| Compound | Symmetry | Case | Functional | Remark | Result |
|---|---|---|---|---|---|
| Ti4In3 | P6/mmm | - | SevenNet-0 (machine-learned potential) | without LO-TO splitting | maximum zone-center phonon frequency (no LO-TO splitting) 321 cm^-1 |
| cubic spinel Ge3N4 | - | -1% axial strain in the [001] direction | rMS-RPBEl | - | energy relative to the unstrained structure -0.264 meV per atom; stress along the uniaxial loading direction (positive for tension) -2.545 GPa |
| Ti2S | P63/mmc | lattice parameters set to Hf2S values | HSE12 | - | lowest zone-center optical phonon frequency (negative if imaginary) 109.7 cm^-1 |
| ordered CaTiSn0.5Si0.5O5 | C2 | (010) biaxial strain, ε = +2.25% | r2SCAN+D3(BJ) | - | calculated direct band gap 3.221 eV |